1. monoclinic Pb2ZrTiO6 (lead zirconate titanate 50/50) [Cm, monoclinic], under biaxial strain of -3% in the (010) plane: PBEsol calculated band gap 2.3 eV